H at the Ta-terminated Cu(111)/B1-TaN(111) coincidence interface, most stable site, one solute atom per 0.72 nm², matched at 13:9 surface cells, rotated by 13.9°, TaN strained by -2.3% and -2.3% by DFT (r2SCAN) (remark: an idealized interface, with no sites tried inside the TaN; the partner has distorted) → shortest H-Cu distance from the solute 1.84 Å, shortest H-Ta distance from the solute 1.96 Å, shortest H-N distance from the solute 2.53 Å, net Bader charge of the H solute -0.59 e, Voronoi volume V_V of solute H 9.1 Å3